AlN(10-10) with NH2 and H coadsorbed one per site on all first-layer Al and N atoms respectively, band of the symmetric N-H stretch of weakly hydrogen-bonded NH2 bonded to Al (3 modes per cell) at the reacting site before the step N-H* + Hf(NEtMe)4 → N-Hf(NEtMe)3* + HNEtMe, A_cell = 0.9 nm² by rev-vdW-DF2 → average length of the stretching bonds 1.025 angstrom
OH-terminated 4H-SiC(0001) (one OH per surface Si atom), band of the O-H stretch of hydrogen-bonded OH bonded to Si (12 modes per cell), A_cell = 1.0 nm² by r²SCAN+rVV10 (remark: an idealized termination) → average length of the stretching bonds 0.971 angstrom, longitudinal interatomic force constant (Cartesian IFC) of the bond 45.4 eV/Å², H-bond length d(H···O) 2.14 angstrom
hydroxylated α-cristobalite SiO2(101) (single silanols, 4.9 OH/nm²), band of the Si-O stretch of OH bonded to Si (mixed with the motion of the slab's own bonds; the higher in wavenumber of 2 such; one mode per cell) at the reacting site before the step O-Hf(C5H5)(NMe2)2* → O-HfH(C5H5)(NMe2)* + MeN=CH2 (earlier: HfCp(NMe2)3 binds at O-H and loses NMe2 as HNMe2), A_cell = 1.6 nm² by rev-vdW-DF2 → average length of the stretching bonds 1.623 angstrom
clean Si0.5Ge0.5(001)-2×1, band of the Si-H stretch of SiH bonded to two Ge and Si (one mode per cell) at the reacting site after the step SiH2Cl2(g) → SiHCl2* + H* (at the two atoms of one dimer (bare Si and bare Si)), A_cell = 2.5 nm² by rev-vdW-DF2 (remark: the product may have lower forms) → average length of the stretching bonds 1.506 angstrom
Ge(100)-(2×1), with one OH and one H on each dimer, and every OH on the same side of the row, band of the O-H stretch of OH bonded to Ge (2 modes per cell) at the reacting site after the step O-H* + MoO2Cl2 → O-MoO2Cl* + HCl, 1.3 nm² cell by DFT (PBEsol) (remark: the product may have lower forms) → average length of the stretching bonds 0.975 angstrom
bare GaAs(110), band of the Hf-Cl stretch of Cl bonded to Hf (the lower in wavenumber of 2 such; 2 modes per cell) at the reacting site after the step HfCl4 → HfCl3* + Cl*, 1.4 nm² cell by r²SCAN+rVV10 (remark: the product may have lower forms) → average length of the stretching bonds 2.325 angstrom, longitudinal interatomic force constant (Cartesian IFC) of the bond 14.0 eV/Å²
a-Ta2O5 (4.7 OH/nm²), band of the O-H stretch of OH bonded to two Ta (the lower in wavenumber of 2 such; one mode per cell), A_cell = 1.3 nm² by DFT (PBEsol) (remark: one small patch, and a learned potential made the glass) → average length of the stretching bonds 0.978 angstrom
Si(001)-(2×1) surface terminated with hydrogen except at the reaction site, band of the Ge-Si stretch of SiH3 bonded to Ge (mixed with the motion of the slab's own bonds; one mode per cell) at the reacting site after the step SiH3Cl(g) → SiH3* + Cl* (at the two atoms of one dimer (bare Ge and bare Ge)), A_cell = 2.4 nm² by r²SCAN+rVV10 (remark: the product may have lower forms) → average length of the stretching bonds 2.379 angstrom, longitudinal interatomic force constant (Cartesian IFC) of the bond 8.4 eV/Å²
clean AlAs(110), band of the Al-As stretch of AsH bonded to Al and C (mixed with the motion of the slab's own bonds; one mode per cell) at the reacting site after the step AsH2C(CH3)3(g) → AsHC(CH3)3* + H* (at two bonded surface atoms (bare Al and bare As)), 1.4 nm² cell by r²SCAN+rVV10 (remark: the product may have lower forms) → average length of the stretching bonds 2.463 angstrom, longitudinal interatomic force constant (Cartesian IFC) of the bond 6.8 eV/Å², band composition (share of the assigned motion) 59 %
hydroxylated α-Al2O3(0001) surface with 15.3 bridging OH groups per nm², band of the O-H stretch of hydrogen-bonded OH bonded to two Al (the 2nd highest in wavenumber of 3 such; 3 modes per cell) at the reacting site after the step O-H* + MoF6 → O-MoF5* + HF, A_cell = 1.4 nm² by DFT (PBEsol) (remark: the product may have lower forms) → average length of the stretching bonds 0.975 angstrom
clean Si0.25Ge0.75(001)-2×1, band of the Si-Si stretch of SiH2 bonded to two Si (mixed with the Si-Si stretch of SiH3 bonded to Si; motion of the slab's own bonds; one mode per cell) at the reacting site after the step Si2H6(g) → Si2H5* + H* (at the two atoms of one dimer (bare Si and bare Si)), A_cell = 2.5 nm² by r²SCAN+rVV10 (remark: the product may have lower forms) → average length of the stretching bonds 2.336 angstrom, longitudinal interatomic force constant (Cartesian IFC) of the bond 8.9 eV/Å², band composition (share of the assigned motion) 46 %
bare ruthenium (0001) substrate, band of the symmetric C-H stretch of CH2 bonded to C and S (one mode per cell) at the reacting site after the step EtSH → SEt* + H* (EtSH dissociates at a bond to H), A_cell = 1.0 nm² by DFT (PBEsol) (remark: the product may have lower forms) → average length of the stretching bonds 1.103 angstrom